crystal; space group; theory; remark; effective mass of electrons [m_e]
Na2InSbBr6; R3; r²SCAN; -; 0.97
BeCd3Se2Te2; Pmm2, no. 25; TM; -; 0.12
Ca6S5; C2/m, no. 12; r2SCAN+D4; doubtful; 0.59
GaAl2B2As5; R3m, no. 160; mTASK; -; 0.21
Bi3ScSe3Te3; R3m, no. 160; vdW-DF-cx; -; 0.23
BeAg2TiO4; I-42m, no. 121; GGA-PBEsol; -; 0.46
Ca2MoSeO8; I-4, no. 82; r²SCAN; doubtful; 5.45
Sb4Se4BrCl3; P3m1, no. 156; r2SCAN+D3(BJ); -; 0.29
Al3PAsSb; Imm2, no. 44; r²SCAN; doubtful; 0.34
Sr2TiGeO6; Fm-3m, no. 225; HSE; -; 1.46
LaBr2I; R-3m; r2SCAN+D3(BJ); doubtful; 8.82
InSbGeTe4; R3m, no. 160; r2SCAN+rVV10; doubtful: the gap is so narrow that the bands may be inverted; 0.17
ScAuF4; P4/mmm; rev-vdW-DF2; -; 0.61
Pb4SSe2Te; R3m; r²SCAN; doubtful; 0.16
Al4BAs5; R3m, no. 160; revTPSS; -; 0.11
InAl3As2Sb2; Cm, no. 8; SCAN+rVV10; -; 0.16